Computed values

1. thermal ALD of Ir on Ir(211) from Ir(C2H4)2(acac), then CH3OH, doses: 10 Pa for 2 s then 100 Pa for 10 s, with 5 s purges, acac: acetylacetonate: a mean-field microkinetic model on r2SCAN+rVV10//rev-vdW-DF2 (worse than guessing on published processes) (remark: this model missed its lab check; every site acts as a step edge in the model; the model has no sink for the precursor's carbon, so any that stays limits growth; no growth of Ir, with solid C favoured; that may be false, as this functional puts deposition too far uphill) net growth per cycle (GPC) of Ir at 100 °C 0.00 atoms/nm², net growth per cycle (GPC) of Ir at 200 °C 0.00 atoms/nm², net growth per cycle (GPC) of Ir at 300 °C 0.00 atoms/nm², net growth per cycle (GPC) of Ir at 400 °C 0.019 atoms/nm²